First-principles data

compound & symmetry & system & method & lowest optical phonon at the zone centre (negative if imaginary) [cm⁻¹] \\
\hline
ordered Ga$_{0.8}$Al$_{0.2}$N & I$\bar{4}$m2 & - & PET-MAD-S 1.6 (machine-learned potential) & 133.8 \\
La$_6$Te$_4$SO & C2/m & at 8 GPa & DFT-r2SCAN & 55.47 \\
CsKPdGe2 & P-6m2 & - & DFT (LDA) & 23.91 \\
Sn6SiC & P3m1 & - & GFN1-xTB (tight binding) & -33.84 \\